Calculated properties

- KNi2Se2(101) surface (I4/mmm), 3.7 Å thick: r2SCAN surface energy 0.35 J/m²
- Ga3NAs2(11-20) surface (P3m1), 5.6 Å thick: PBE (remark: doubtful: it includes the strain energy of another functional's geometry) surface energy 0.31 J/m²
- FeCoNi(100) surface (I4mm), 4.9 Å thick: SevenNet-0 (machine-learned potential) surface energy 2.00 J/m²
- dibarium stannate (Ba2SnO4) (I4/mmm), (001) surface, 6.7 Å thick: MACE-MPA-0 (machine-learned potential) surface energy 0.52 J/m²
- Y2Sc3AlN6(010) surface (C2/m), 14.6 Å thick: PET-OMat-S (machine-learned potential) surface energy 2.08 J/m²
- GaAlPSb(11-20) surface (R3m), 8.3 Å thick: PBEsol surface energy 0.55 J/m²
- B2 RhIn(110) surface, 13.5 Å thick: WC (remark: doubtful: it includes the strain energy of another functional's geometry) surface energy 1.22 J/m²
- MoRuGe2(100) surface (P2_1), 14.7 Å thick: PET-OMat-S (machine-learned potential) surface energy 1.85 J/m²
- Mo2Re (Fmmm), (001) surface, 13.2 Å film: PBEsol surface energy 3.25 J/m²
- NiZnSn8(100) surface (C222), 12.9 Å thick: PBEsol (remark: doubtful: it includes the strain energy of another functional's geometry) surface energy 0.78 J/m²
- baddeleyite-type TiO2 (P21/c), (001) surface, 5.0 Å film: WC (remark: doubtful: it includes the strain energy of another functional's geometry) surface energy 0.89 J/m² [measured: TiO2 (rutile, P42/mnm): mean surface energy 2.2 J/m² (calorimetry)]
- tetragonal Ba-122(101) surface, 3.8 Å thick: PW91 (remark: doubtful: it includes the strain energy of another functional's geometry) surface energy 1.09 J/m²
- HfTaSi2 (R-3m), (11-20) surface, 3.7 Å film: MACE-MPA-0 (machine-learned potential) surface energy 1.65 J/m²
- RhCo4(110) surface (I4/m), 7.9 Å thick: PET-OMat-S (machine-learned potential) surface energy 2.54 J/m²
- zirconium mononitride (ZrN) (P6_3/mmc), (10-10) surface, 8.2 Å thick: r2SCAN (remark: doubtful: it includes the strain energy of another functional's geometry) surface energy 1.69 J/m²
- delafossite LaCuO2(11-20) surface, 9.6 Å thick: PET-OMat-S (machine-learned potential) surface energy 0.71 J/m²
- rutile ruthenium oxide(100) surface, 8.9 Å thick: SevenNet-0 (machine-learned potential) surface energy 1.40 J/m²
- Hg2ZnS2Se(11-20) surface (P3m1), 10.4 Å thick: Stillinger-Weber (force field) surface energy 0.68 J/m²
- TiSnO4(100) surface (Pmn2_1), 4.6 Å thick: PBEsol surface energy 1.99 J/m²
- 2H-copper(I) aluminate(11-20) surface, 4.3 Å thick: PBE surface energy 1.36 J/m²
- zinc-blende gallium(III) nitride(110) surface (F-43m), 7.9 Å thick: PET-OMAD-S+D3(BJ) (machine-learned potential) surface energy 2.31 J/m²
- MgAlB4(100) surface (Immm), 7.6 Å thick: PET-OMat-S (machine-learned potential) surface energy 2.42 J/m²
- zinc-blende aluminium antimonide(110) surface, 4.4 Å thick: PET-MAD-S 1.6 (machine-learned potential) surface energy 0.56 J/m²
- LaNi2Ge2(100) surface (I4/mmm), 8.3 Å thick: r2SCAN (remark: doubtful: it includes the strain energy of another functional's geometry) surface energy 1.33 J/m²
- CdO (P42/mnm), (001) surface, 7.2 Å film: PBEsol+D3 (remark: doubtful: it includes the strain energy of another functional's geometry) surface energy 1.32 J/m² [measured: CdO (Fm-3m): mean surface energy 0.5 J/m² (rough surface enthalpy from heat of dissolution of powder, heat of solution calorimetry)]
- MoReS2Te2(110) surface (Imm2), 15.3 Å thick: PET-MAD-S 1.6 (machine-learned potential) surface energy 0.57 J/m²
- stishovite (SiO2) (P42/mnm), (110) surface, 12.0 Å film: PBE surface energy 1.01 J/m² [measured: SiO2 (amorphous): mean surface energy 0.259 J/m² (296 K, surface enthalpy, dried precipitated silica gel, heat of solution calorimetry)]
- zinc tin nitride (ZnSnN2) (Pca2_1), (100) surface, 5.9 Å thick: r2SCAN (remark: doubtful: it includes the strain energy of another functional's geometry) surface energy 1.22 J/m²
- titanium monosilicide (TiSi) (Cmmm), (100) surface, 7.2 Å thick: PBE (remark: doubtful: it includes the strain energy of another functional's geometry) surface energy 1.52 J/m²
- ZrTi2N3(110) surface (I4/mmm), 6.5 Å thick: LDA (remark: doubtful: it includes the strain energy of another functional's geometry) surface energy 1.68 J/m²
- AlCu(11-20) surface (R-3m), 9.7 Å thick: EAM (force field) surface energy 1.43 J/m²
- AlBAs2 (R3m), (11-20) surface, 9.2 Å film: PBE surface energy 0.52 J/m²